{"formula": "amorphous SiO2 with 4.1 OH/nm²", "case": "reaction O-H* + NiCp2 → O-Ni(C5H5)* + CpH (NiCp2 = bis(cyclopentadienyl)nickel) at a full inhibitor layer of (dimethylamino)trimethylsilane (bound by SiMe3(NMe2) + H* → SiC3H9* + C2H7N; 2.8 per nm²), less one molecule per cell,, cell footprint 1.45 nm²", "xc": "r2SCAN+rVV10", "remark": "one patch of a glass that a learned potential made; the slab has a lower form", "reacting H-C distance at the transition state [Å]": 1.31, "reacting Ni-O distance at the transition state [Å]": 2.03, "reacting O-H distance at the transition state [Å]": 1.35, "d(Ni–C)_TS, shortest of 5 reacting pairs [Å]": 2.24, "reacting Ni-C distance at the transition state, longest of 5 [Å]": 3.09}
{"formula": "amorphous HfO2 with 6.7 OH/nm²", "case": "reaction O-H* + ZnEt2 → O-ZnEt* + C2H6 (ZnEt2 = diethylzinc) at a full inhibitor layer of (dimethylamino)trimethylsilane (bound by SiMe3(NMe2) + H* → SiC3H9* + C2H7N; 2.5 per nm²), less one molecule per cell,, cell footprint 1.19 nm²", "xc": "r2SCAN+rVV10", "remark": "one patch of a glass that a learned potential made", "reacting H-C distance at the transition state [Å]": 1.43, "reacting Zn-O distance at the transition state [Å]": 2.79, "reacting O-H distance at the transition state [Å]": 1.23, "reacting Zn-C distance at the transition state [Å]": 2.12}
{"formula": "bare Ru(0001)", "case": "reaction [C6H4FN]H* + Ru(EtCp)2 → [C6H4FN]Ru(EtCp)* + EtCpH (Ru(EtCp)2 = bis(ethylcyclopentadienyl)ruthenium) at a full inhibitor layer of FC6H4NH2 (bound by FC6H4NH2 → C6H5NF* + ½ H2; 2.5 per nm²), 1.57 nm² cell", "xc": "r2SCAN+rVV10", "reacting H-C distance at the transition state [Å]": 1.25, "reacting Ru-N distance at the transition state [Å]": 2.05, "reacting N-H distance at the transition state [Å]": 1.49, "d(Ru–C)_TS, shortest of 5 reacting pairs [Å]": 2.17, "reacting Ru-C distance at the transition state, longest of 5 [Å]": 3.00}
{"formula": "2×1 reconstruction of Si(100) with one NH2 and one H coadsorbed on each dimer and NH2 at the same end of every dimer in a row", "case": "reaction Si-H* + Ru(tmm)(CO)3 → Si-Ru(CO)3(tmm·H)* (Ru(tmm)(CO)3 = tricarbonyl(trimethylenemethane)ruthenium) at a full inhibitor layer of butanethiol (bound by BuSH + NH2* → C4H9S* + NH3; 3.4 per nm²), cell footprint 1.18 nm²", "xc": "r2SCAN+rVV10", "remark": "an unconfirmed saddle", "reacting H-C distance at the transition state [Å]": 1.33, "reacting Ru-Si distance at the transition state [Å]": 4.96, "reacting Si-H distance at the transition state [Å]": 1.87, "reacting Ru-C distance at the transition state [Å]": 3.08}
{"formula": "clean (110) surface of tungsten", "case": "reaction [C6H5N]H* + Ru(EtCp)2 → [C6H5N]Ru(EtCp)* + EtCpH (Ru(EtCp)2 = bis(ethylcyclopentadienyl)ruthenium) at a full inhibitor layer of aniline (bound by aniline → C6H6N* + ½ H2; 2.7 per nm²), cell footprint 1.48 nm²", "xc": "r2SCAN+rVV10", "reacting H-C distance at the transition state [Å]": 1.19, "reacting Ru-N distance at the transition state [Å]": 2.01, "reacting N-H distance at the transition state [Å]": 1.63, "d(Ru–C)_TS, shortest of 5 reacting pairs [Å]": 2.16, "reacting Ru-C distance at the transition state, longest of 5 [Å]": 3.18}